Formula  System  Method  Remark  Result
gaseous SiCl(NH2)3  -  PBE0-D3(BJ)  -  Si-Cl distance (centre to ligand) 2.075 Å; Si-N distance (centre to ligand) 1.697 Å; intrinsic atomic orbital charge on the central Si 1.47 e; Bader charge on the central Si 3.13 e
exchange reaction SiCl<sub>4</sub>(g) + Al(CH<sub>3</sub>)<sub>3</sub>(g) → SiCl<sub>3</sub>CH<sub>3</sub>(g) + Al(CH<sub>3</sub>)<sub>2</sub>Cl(g)  -  ωB97X-D3(BJ)  -  Si-Cl distance (reacting bond in the first reactant) 2.02 Å; Si-Cl Mayer bond order (reacting bond in the first reactant) 1.25; Hirshfeld charge on the Si in the first reactant 0.34 e; Al-C distance (reacting bond in the second reactant) 1.96 Å; Al-C Mayer bond order (reacting bond in the second reactant) 1.05; Hirshfeld charge on the Al in the second reactant 0.59 e
gas-phase reaction of Ru(C<sub>6</sub>H<sub>6</sub>) with SiH<sub>2</sub>Cl<sub>2</sub> giving the oxidative-addition product Ru(SiH<sub>2</sub>Cl)(C<sub>6</sub>H<sub>6</sub>)Cl  -  ωB97X-D3(BJ)  -  Si-Cl distance (broken bond, in the product) 3.04 Å; Si-Cl Mayer bond order (broken bond, in the product) 0.06; Ru-Si distance (new bond in the product) 2.35 Å; Ru-Si Mayer bond order (new bond in the product) 0.91; Ru-Cl distance (new bond in the product) 2.28 Å; Ru-Cl Mayer bond order (new bond in the product) 0.89
the transition state of the gas-phase reaction SiCl(CH3)3 + cyclo[OSiH2OSiH2] → Si(CH3)3(OSiH2OSiH2Cl)  singlet path; second reactant: a molecular model of a siloxane ring of two Si; surface modeled: silica  ωB97X-D3(BJ)  -  Si-Cl distance (forming bond) 2.47 Å; Si-Cl Mayer bond order (forming bond) 0.48
transition structure for the gas-phase conversion of SiCl(CH<sub>3</sub>)<sub>3</sub> and Si(NH<sub>2</sub>)<sub>4</sub> into Si(CH<sub>3</sub>)<sub>3</sub>(NH<sub>2</sub>) and SiCl(NH<sub>2</sub>)<sub>3</sub>  singlet path, step 2 of 2; second reactant: a molecular model of an amino group; surface modeled: silicon nitride  ωB97X-D3(BJ)  -  Si-Cl distance (bond that the reaction forms) 2.26 Å; Si-Cl Mayer bond order (bond that the reaction forms) 0.84
TaCl<sub>5</sub> + SiH<sub>2</sub>I<sub>2</sub> → TaCl<sub>4</sub>I + SiH<sub>2</sub>ClI ligand-exchange transition state in the gas phase  singlet pathway  ωB97X-D3(BJ)  -  Si-Cl distance (forming bond) 2.30 Å; Si-Cl Mayer bond order (forming bond) 0.69
gaseous SiCl(OSiH3)  name: chloro(siloxo)silicon  ωB97X-D3(BJ)  -  Si-Cl distance (center to ligand) 2.108 Å; Si-O distance (center to ligand) 1.629 Å; Cl-Si-O angle (at the central atom) 101 degrees
gaseous SiCl(NHMe)⁻  doublet, anion of: chloro(methylamido)silicon  ωB97X-D3(BJ)  -  Si-Cl distance 2.309 Å; Si-N distance 1.787 Å; Cl-Si-N angle 98 degrees
precursor complex in the gas-phase ligand metathesis of WCl<sub>5</sub> with SiH(CH<sub>3</sub>)<sub>3</sub> giving WHCl<sub>4</sub> and SiCl(CH<sub>3</sub>)<sub>3</sub>  S = 1/2  ωB97X-D3(BJ)  -  Si-Cl distance (bond that the reaction forms) 3.51 Å; Si-Cl Mayer bond order (bond that the reaction forms) 0.02
gas-phase reaction SiCl(CH3)3 + Si(NH2)4 → Si(CH3)3(NH2) + SiCl(NH2)3  second reactant: a molecular model of an amino group; surface modeled: silicon nitride  ωB97X-D3(BJ)  -  Si-Cl distance (reacting bond in the first reactant) 2.08 Å; Si-Cl Mayer bond order (reacting bond in the first reactant) 1.09; Hirshfeld charge on the Si in the first reactant 0.39 e; Si-N distance (reacting bond in the second reactant) 1.72 Å; Si-N Mayer bond order (reacting bond in the second reactant) 1.18; Hirshfeld charge on the Si in the second reactant 0.46 e
reactant complex for HfCl<sub>4</sub> + cyclo[NHSiH<sub>2</sub>NHSiH<sub>2</sub>] → Hf(NHSiH<sub>2</sub>NHSiH<sub>2</sub>Cl)Cl<sub>3</sub> in the gas phase  singlet; second reactant: a molecular model of a silazane ring of two Si; surface modeled: silicon nitride  ωB97X-D3(BJ)  -  Si-Cl distance (bond that the reaction forms) 3.48 Å; Si-Cl Mayer bond order (bond that the reaction forms) 0.00
gaseous SiCl(NHMe)  name: chloro(methylamido)silicon  ωB97X-D3(BJ)  -  Si-Cl distance 2.105 Å; Si-N distance 1.698 Å; Cl-Si-N angle 98 degrees
product complex for the gas-phase silylation reaction RhCl3 + Si2H6 → Rh(SiH3)Cl2 + SiH3Cl  calculated as a singlet  ωB97X-D3(BJ)  -  Si-Cl distance (bond that the reaction forms) 2.01 Å; Si-Cl Mayer bond order (bond that the reaction forms) 1.26
SiHCl<sub>3</sub> + Si<sub>2</sub>H<sub>6</sub> → SiH<sub>2</sub>Cl<sub>2</sub> + SiH<sub>3</sub>SiH<sub>2</sub>Cl ligand-exchange transition state in the gas phase  singlet pathway  ωB97X-D3(BJ)  -  Si-Cl distance (breaking bond) 2.44 Å; Si-Cl Mayer bond order (breaking bond) 0.55; Si-H distance (breaking bond) 1.68 Å; Si-H Mayer bond order (breaking bond) 0.40; Si-H distance (forming bond) 1.56 Å; Si-H Mayer bond order (forming bond) 0.54
an intermediate of the gas-phase reaction SiCl(CH3)3 + Si(NH2)4 → Si(CH3)3(NH2) + SiCl(NH2)3  singlet, whose only reacting bonds are the old Si-N and the new Si-N; second reactant: a molecular model of an amino group; surface modeled: silicon nitride  ωB97X-D3(BJ)  -  Si-Cl distance (bond that the reaction forms) 3.41 Å; Si-Cl Mayer bond order (bond that the reaction forms) 0.11
the transition state of the gas-phase reaction SiCl3(CH2CH2CH3) + Si(NH2)4 → Si(NH2)3(NHSiCl2(CH2CH2CH3)) + HCl  singlet path, step 1 of 2; second reactant: a molecular model of an amino group; surface modeled: silicon nitride  ωB97X-D3(BJ)  -  Si-Cl distance (bond that the reaction breaks) 2.95 Å; Si-Cl Mayer bond order (bond that the reaction breaks) 0.26; H-N distance (bond that the reaction breaks) 1.06 Å; H-N Mayer bond order (bond that the reaction breaks) 0.77; Si-N distance (bond that the reaction forms) 1.82 Å; Si-N Mayer bond order (bond that the reaction forms) 0.94
precursor complex in the gas-phase ligand metathesis of HfCl<sub>4</sub> with SiH(CH<sub>3</sub>)<sub>3</sub> giving HfHCl<sub>3</sub> and SiCl(CH<sub>3</sub>)<sub>3</sub>  in the singlet electronic state  ωB97X-D3(BJ)  -  Si-Cl distance (bond that the reaction forms) 3.66 Å; Si-Cl Mayer bond order (bond that the reaction forms) 0.00
gas-phase reaction SiCl3(CH2CH2CH3) + Si(O)(OSiH3)2 → SiCl(OSiH3)2(OSiCl2(CH2CH2CH3))  second reactant: a molecular model of a silanone, which is an Si=O; surface modeled: silica  ωB97X-D3(BJ)  -  Si-Cl distance (broken bond, in the product) 3.72 Å; Si-Cl Mayer bond order (broken bond, in the product) 0.00; Si-O distance (new bond in the product) 1.62 Å; Si-O Mayer bond order (new bond in the product) 1.15; Si-Cl distance (new bond in the product) 2.05 Å; Si-Cl Mayer bond order (new bond in the product) 1.14
the reactant complex of the gas-phase oxidative addition RhCp + SiH2Cl2 → Rh(SiH2Cl)CpCl  triplet  ωB97X-D3(BJ)  -  Si-Cl distance (bond that the reaction breaks) 2.08 Å; Si-Cl Mayer bond order (bond that the reaction breaks) 1.08; Rh-Si distance (bond that the reaction forms) 2.29 Å; Rh-Si Mayer bond order (bond that the reaction forms) 0.84; Rh-Cl distance (bond that the reaction forms) 3.39 Å; Rh-Cl Mayer bond order (bond that the reaction forms) 0.06
first transition state in the aqueous cleavage of the Si-Cl bond of Si(OSiH3)2(OH)-Cl (a cluster model of SiO2 with leftover Cl) by acid hydrolysis with H3O⁺  3 further explicit waters, etchant at 1 mol/L, associative path; at this point: Si-O forms  B3LYP-D4/C-PCM  -  Si-Cl distance (bond to the leaving group) 2.158 Å; magnitude of the imaginary frequency 133 cm-1; Si-O distance (forming bond) 2.261 Å; angle between the forming bond and the bond to the leaving group 178 degrees
transition state for conversion of SiH<sub>2</sub>Cl<sub>2</sub> and HN(CH<sub>3</sub>)<sub>2</sub> into SiH<sub>2</sub>ClN(CH<sub>3</sub>)<sub>2</sub> and HCl by homogeneous vapor-phase protonolysis  singlet pathway  ωB97X-D3(BJ)  -  Si-Cl distance (breaking bond) 3.31 Å; Si-Cl Mayer bond order (breaking bond) 0.11; H-N distance (breaking bond) 1.24 Å; H-N Mayer bond order (breaking bond) 0.45; Si-N distance (forming bond) 1.78 Å; Si-N Mayer bond order (forming bond) 0.93
reactant complex of the gas-phase reaction HfCpCl3 + SiH(NH2)3 → HfHCpCl2 + SiCl(NH2)3  singlet; second reactant: a molecular model of a hydride on nitride; surface modeled: silicon nitride  ωB97X-D3(BJ)  -  Si-Cl distance (bond that the reaction forms) 3.21 Å; Si-Cl Mayer bond order (bond that the reaction forms) 0.06
gas-phase addition TS for WOF<sub>4</sub> + SiH<sub>2</sub>Cl<sub>2</sub> → W(SiH<sub>2</sub>ClO)ClF<sub>4</sub>  singlet pathway  ωB97X-D3(BJ)  -  Si-Cl distance (breaking bond) 2.40 Å; Si-Cl Mayer bond order (breaking bond) 0.58; W-Cl distance (forming bond) 2.45 Å; W-Cl Mayer bond order (forming bond) 0.66; Si-O distance (forming bond) 1.85 Å; Si-O Mayer bond order (forming bond) 0.64
second transition state in the aqueous cleavage of the Si-Cl bond of Si(SiH3)3-Cl (a cluster model of silicon after a halogen's etch) by water (helped by HF)  3 further explicit waters, etchant at 1 mol/L, associative path; at this point: Si-Cl breaks and H transfer  B3LYP-D4/C-PCM  -  Si-Cl distance (bond to the leaving group) 2.789 Å; magnitude of the imaginary frequency 486 cm-1
addition MoO<sub>2</sub>I<sub>2</sub>(g) + SiH<sub>2</sub>Cl<sub>2</sub>(g) → MoO(SiH<sub>2</sub>ClO)ClI<sub>2</sub>(g)  -  ωB97X-D3(BJ)  -  Si-Cl distance (broken bond, in the product) 3.88 Å; Si-Cl Mayer bond order (broken bond, in the product) 0.00; Mo-Cl distance (new bond in the product) 2.28 Å; Mo-Cl Mayer bond order (new bond in the product) 1.08; Si-O distance (new bond in the product) 1.66 Å; Si-O Mayer bond order (new bond in the product) 1.01
the reactant complex of the gas-phase oxidative addition Ir(acac)(CO) + SiH2Cl2 → Ir(SiH2Cl)(acac)Cl(CO)  singlet; acac: acetylacetonate  ωB97X-D3(BJ)  -  Si-Cl distance (bond that the reaction breaks) 2.11 Å; Si-Cl Mayer bond order (bond that the reaction breaks) 0.96; Ir-Si distance (bond that the reaction forms) 3.44 Å; Ir-Si Mayer bond order (bond that the reaction forms) 0.00; Ir-Cl distance (bond that the reaction forms) 2.35 Å; Ir-Cl Mayer bond order (bond that the reaction forms) 0.48
aqueous SiH3-Cl  before any attack on the bond shown by the dash  B3LYP-D4/C-PCM  -  Si-Cl distance (bond to the leaving group) 2.093 Å
the gas-phase reaction SiCl3(CH2CH2CH3) + cyclo[OSiH2OSiH2OSiH2OSiH2] → SiCl2(CH2CH2CH3)(OSiH2OSiH2OSiH2OSiH2Cl)  second reactant: a molecular model of a siloxane ring of four Si; surface modeled: silica  ωB97X-D3(BJ)  -  Si-Cl distance (broken bond, in the product) 6.00 Å; Si-Cl Mayer bond order (broken bond, in the product) 0.00; Si-O distance (new bond in the product) 1.63 Å; Si-O Mayer bond order (new bond in the product) 1.15; Si-Cl distance (new bond in the product) 2.05 Å; Si-Cl Mayer bond order (new bond in the product) 1.16
gaseous SiClBrI2⁺  doublet, rearranged, cation of: bromochlorodiiodosilane  ωB97X-D3(BJ)  -  Si-Cl distance 1.982 Å; Si-Br distance 2.133 Å; shortest Si-I distance 2.435 Å
the intermediate in the aqueous cleavage of the Si-Cl bond of SiH2(SiH3)-Cl (a cluster model of silicon after a halogen's etch) by water  3 further explicit waters, in pure water, associative path; at this point: adduct  B3LYP-D4/C-PCM  -  Si-Cl distance (bond to the leaving group) 2.398 Å; Si-O distance (new bond) 1.937 Å; angle between the new bond and the bond to the leaving group 176 degrees
the transition state of the gas-phase reaction SiCl(CH3)3 + cyclo[CH2SiH2CH2SiH2] → Si(CH3)3(CH2SiH2CH2SiH2Cl)  singlet path; second reactant: a molecular model of a carbosilane ring of two Si; surface modeled: a low-k organosilicate  ωB97X-D3(BJ)  another of the model's groups binds in the highest saddle, which may lie too low  Si-Cl distance (forming bond) 2.85 Å; Si-Cl Mayer bond order (forming bond) 0.19
SiHCl<sub>3</sub> + SiH<sub>3</sub>N(CH<sub>3</sub>)<sub>2</sub> → SiHCl<sub>2</sub>N(CH<sub>3</sub>)<sub>2</sub> + SiH<sub>3</sub>Cl ligand-exchange transition state in the gas phase  singlet pathway  ωB97X-D3(BJ)  -  Si-Cl distance (forming bond) 2.33 Å; Si-Cl Mayer bond order (forming bond) 0.66